{"compound": "Mg2Zn2S3Te", "space_group": "P3m1", "system": "at 2 GPa", "method": "HSE06", "volume [Å3/atom]": 22.8}